Computed values

* B-doped Σ13 (320)[001] symmetric tilt grain boundary in fcc Cu, areal solute density 1/0.69 nm⁻²: RPBE (remark: the same calculation in r2SCAN missed its lab check) solute trapping energy at the most stable trap site relative to an interstitial site in bulk Cu, negative if trapped -1.25 eV